Calculated properties

Ti3IrO (I4/mcm), Sb substituting for Ir, 1 in 8 by BLYP (remark: doubtful: it includes the strain energy of another functional's geometry) -> substitution energy 1.99 eV
V5S4 (I4/m), I substituting for S, 1 in 12 by LDA (remark: doubtful: it includes the strain energy of another functional's geometry) -> substitution energy 3.16 eV
RaMn2Bi2 (I4/mmm) by r²SCAN -> largest spin moment on one atom 4.104 μB
KCuSe(11-20) slab (P63/mmc), d_slab = 6.2 Å by HSE06 -> surface energy 0.33 J/m²
ZnHfN2(11-20) slab (R-3m), d_slab = 9.9 Å by r²SCAN -> ionization energy 4.45 eV
Ti2W2C3 (C2/m) by MACE-MPA-0 (machine-learned potential) (remark: without LO-TO splitting) -> highest zone-center phonon 681 cm⁻¹
MnRh6Al5(0 1 0) slab (Cmmm), d_slab = 12.6 Å by r²SCAN -> work function 4.88 eV
CaCrP2O7 (P-1) by r²SCAN (remark: not the ground state) -> lattice constant a 6.212 Å, lattice constant b 6.461 Å, lattice constant c 7.108 Å
DyOs2Si2 (I4/mmm), iron atom occupying an osmium lattice site, with 25% iron by GGA-PBEsol -> lattice constant a 4.058 Å, lattice constant c 9.647 Å, mean distance from the doped site to its 4 nearest neighbours 2.300 Å, change in volume per atom -2.835 %
lithium niobite (LiNbO2), silicon atom occupying an oxygen lattice site, 1 in every 16 substituted by B3PW91 -> calculated widest gap near the Fermi level 1.486 eV, calculated gap between filled and empty levels 0.843 eV
Fr4HfTe4(1 1 0) slab (I-42m), d_slab = 10.9 Å by r²SCAN -> mean distance to the nearest neighbour 3.245 Å, distance between the film's outermost nuclei 10.21 Å, shortest distance between two atoms 2.687 Å
Pd2Cu4Ag (Cm) by GGA-PBEsol -> density of states within about 0.4 eV of the Fermi level 0.319 states/eV per atom, energy of mixing from Pd2Ag5 and Pd2Cu5 in the C2/m structure 35.88 meV/atom